{"formula": "InAs/In0.5625Ga0.4375As0.8125Sb0.1875 heterostructure, pseudomorphic on InP(001)", "xc": "HSE06 + spin-orbit coupling", "electron barrier from the first layer into the second [eV]": 0.198, "hole barrier from the first layer into the second [eV]": -0.110, "computed first layer's gap [eV]": 0.319, "computed second layer's gap [eV]": 0.407}